First-principles data

tetragonal (P42/nmc) ZrO2 with Ca on 3.12% of the cation sites and compensating vacancies on 1.56% of the O sites, clamped to the polar phase's (111) plane at +2% biaxial strain, in its own lowest orientation, one quasi-random Zr31CaO63 cell
functional: HSE06 on r2SCAN+rVV10 geometries
remark: not checked against measurements; the tetragonal cell is distorted, and is tetragonal only on average
calculated bandgap energy (counting any defect levels): 5.45 eV

anatase TiO2 with 2 N for O and 1 O vacancy in 16 formula units, lowest arrangement found, stress-free, space group Pm
functional: DD-PBE0 on r2SCAN+rVV10 geometries
remark: not checked against measurements
calculated bandgap energy: 3.10 eV

polar orthorhombic Hf0.5Zr0.5O2 (space group Pca2_1) with 12.5% of the cations replaced by La and 12.5% by Ta, zero stress, single Hf12Zr12La4Ta4O64 SQS, lowest-energy unconstrained switching path found, 32 f.u. reversed
functional: HSE06 on r2SCAN+rVV10 geometries
remark: the polar phase is strongly distorted
calculated bandgap energy (at the transition state): 5.32 eV

polar orthorhombic ZrO2 (space group 29) with cation-site Sc at 6.25% and compensating O vacancies on 1.56% of the O sublattice, (001) film, -1% epitaxial strain, one Zr30Sc2O63 SQS supercell
functional: HSE06 on r2SCAN+rVV10 geometries
remark: not checked against measurements
calculated bandgap energy (counting any defect levels): 4.92 eV

rutile polymorph of TiO2, (110) film strained 25% of the way to the lattice of WO2, space group Imma
functional: HSE06 on r2SCAN+rVV10 geometries
remark: not checked against measurements
calculated bandgap energy: 3.45 eV

polar orthorhombic HfO2 (space group Pca2_1) with 3.12% of the cations replaced by In and 3.12% by Nb, no applied stress, one quasirandom Hf30InNbO64 supercell, single-domain homogeneous reversal by way of the T phase (P4_2/nmc)
functional: HSE06 on r2SCAN+rVV10 geometries
calculated bandgap energy (at the transition state): 4.93 eV

ytterbium-doped AlN, rocksalt phase, doping level 25% of cation sites, zero stress, one Al36Yb12N48 special quasirandom structure (SQS)
functional: LDA
remark: the same calculation in HSE06 missed its lab check; 4f levels left out
calculated bandgap energy (counting any defect levels): 1.70 eV

lutetium and tantalum co-doped HfO2, monoclinic P21/c polymorph, 3.12% and 3.12% of cation sites respectively, zero stress, one Hf30LuTaO64 special quasirandom structure (SQS)
functional: HSE06 on r2SCAN+rVV10 geometries
remark: not checked against measurements
calculated bandgap energy (counting any defect levels): 5.26 eV